Calculated properties

atomic oxygen occupying a subsurface interstice of aluminum/cobalt-terminated CoAl(110) (3 O* per cell, areal density 4.4 nm⁻², weakest-binding one moved to its minimum-energy site in the first 2.15 Å under the surface, other O* staying adsorbed) was studied in r2SCAN+rVV10 on rescaled rev-vdW-DF2 geometries (remark: the same calculation in rev-vdW-DF2 missed its lab check on pure metals; the slab may have a lower magnetic state), where its E_rel with respect to O_ads equals 1.73 eV.
subsurface interstitial O under the Ru(10-11) surface (the most weakly bound atom of an adsorbed layer of 10.6 O atoms/nm² (7 per cell), with the others left on the surface, most stable site up to 2.15 Å deep) was studied in r2SCAN+rVV10 on rescaled rev-vdW-DF2 geometries (remark: the same calculation in rev-vdW-DF2 missed its lab check on pure metals; a host atom moved far off its site), where its E_rel with respect to O_ads equals 2.23 eV.
subsurface O_i in Pd(111) (6 O* per cell, areal density 10.1 nm⁻², weakest-binding one moved to its minimum-energy site in the first 2.15 Å under the surface, other O* staying adsorbed) was studied in BEEF-vdW on rescaled rev-vdW-DF2 geometries (remark: the same calculation in rev-vdW-DF2 missed its lab check on pure metals; a host atom moved far off its site; metastable, as a structure with a displaced host atom lies lower), where its E_rel with respect to O_ads equals -0.26 eV.
subsurface interstitial O under the Si-terminated PtSi(011) surface (axes b < a < c, the most weakly bound atom of an adsorbed layer of 5.1 O atoms/nm² (4 per cell), with the others left on the surface, most stable site 2.37 to 4.73 Å deep) was studied in r2SCAN+rVV10 on rescaled rev-vdW-DF2 geometries (remark: the same calculation in rev-vdW-DF2 missed its lab check on pure metals; the layer reconstructs the surface, and other reconstructions may be lower; a host atom moved far off its site), where its E_rel with respect to O_ads equals 3.10 eV.
Within BEEF-vdW on rescaled rev-vdW-DF2 geometries, atomic oxygen occupying a subsurface interstice of cobalt/silicon-terminated CoSi(100) (8 O* per cell, areal density 10.3 nm⁻², weakest-binding one moved to its minimum-energy site in the first 2.15 Å under the surface, other O* staying adsorbed) (remark: the same calculation in rev-vdW-DF2 missed its lab check on pure metals; reference state: metastable, as a structure with a displaced host atom lies lower) is found to have an E_rel with respect to O_ads of 1.26 eV.
subsurface interstitial O under the Ni/Si-terminated NiSi(010) surface (axes b < a < c, the most weakly bound atom of an adsorbed layer of 10.4 O atoms/nm² (6 per cell), with the others left on the surface, most stable site up to 2.15 Å deep) was studied in RPBE on rescaled rev-vdW-DF2 geometries (remark: the same calculation in rev-vdW-DF2 missed its lab check on pure metals; a whole plane shifted sideways, so it may depend on the slab's size; metastable, as a structure with another adatom moved lies lower), where its E_rel with respect to O_ads equals 1.48 eV.